C5H4MnN2O5 (P21) by HSE -> optical dielectric constant 2.80, refractive index 1.67, birefringence δ 0.282, reflectivity below the band gap 0.063, αe 15.4 Å³ per formula unit